First-principles data

| Compound | Space group | Case | Functional | Remark | Result |
|---|---|---|---|---|---|
| ZnInGaO4 | R3m | Nb on Ga's site, ordered model, charge +2, no free-carrier scattering, 1e20 defects/cm³ | PBEsol (partly with r2SCAN force constants) + T-matrix and Boltzmann transport | the same calculation in r2SCAN missed its lab check on dopants that give free carriers; the defect's scattering is probably a little low; the real, disordered material conducts heat much less well | phonon thermal conductivity parallel to the c-axis at room temperature 15.7 W/m-K |
| bixbyite In₂O₃ | - | Pᵢ, q = +5, no scattering by free electrons or holes | r2SCAN + T-matrix and Boltzmann transport | this method missed its lab check on dopants that give free carriers; the defect's scattering is probably a little low; rough, as it's largely extrapolated to long waves; rough, as an atom is too loosely held to be harmonic | 300 K lattice thermal conductivity at a defect density of 1E21 cm-3 2.18 W/m-K |
| β-Si₃N₄ | - | B_Si, neutral defect, S = 1/2, concentration 1 × 10²⁰ cm⁻³, directionally averaged | PBEsol (partly with r2SCAN force constants) + T-matrix and Boltzmann transport | the same calculation in r2SCAN missed its lab check; leaves out scattering by the defect's spin or reorientation; this method makes the pure crystal's conductivity far too high; sensitive to a small gap between the defect's levels | lattice thermal conductivity at room temperature with a boundary scattering length of 20 nm 19.5 W/m-K; lattice thermal conductivity at room temperature with a boundary scattering length of 100 nm 43.7 W/m-K; lattice thermal conductivity at room temperature with a boundary scattering length of 1000 nm 84.7 W/m-K |
| 4H-SiC | P63mc | interstitial As, 4H polytype, charge +5, no free-carrier scattering, 1e20 defects/cm³, averaged over directions | HSE06 (partly with r2SCAN force constants) + T-matrix and Boltzmann transport | the same calculation in r2SCAN missed its lab check on dopants that give free carriers; the defect's scattering is probably a little low; from a small supercell, whose images affect the defect strongly | lattice thermal conductivity at room temperature with defect scattering from force-constant changes only (defect mass neglected) 256 W/m-K |
| zinc-blende GaAs | - | Sn_As, defect conc. 1E20/cm3, q = +1, 2 unpaired e⁻, excl. free-carrier scattering | r2SCAN + T-matrix and Boltzmann transport | this method missed its lab check on dopants that give free carriers; leaves out scattering by the defect's spin or reorientation; rough, as its electronic state depends on the k-points; sensitive to a small gap between the defect's levels | lattice thermal conductivity at room temperature with defect scattering from the mass difference only 37.9 W/m-K |